First-principles data

G0W0@r2SCAN run on elpasolite Rb2NaYF6 [Fm-3m] finished: computed excess of the least direct gap over the band gap by G0W0, before the exciton = 0.00 eV
r2SCAN+DMFT at 600 K run on Sr2Cu(OH)6 (strontium hexahydroxocuprate(II)) [P2_1/c], double counting: following, kelvin: 600 finished: magnetic ions' share of the states at the poorer edge of the gap by DMFT, taken as 0 if there is no gap or a wide band sets it = 40 %
hybrid DFT (HSE06) run on Ca1 La1 O4 [Cm] finished: computed band gap = 1.57 eV
PBEsol+DMFT at 600 K with a fixed double counting run on Mn2CoSn [Imm2] finished: magnetic ions' share of the states at the poorer edge of the gap by DMFT, taken as 0 if there is no gap or a wide band sets it = 0.00 %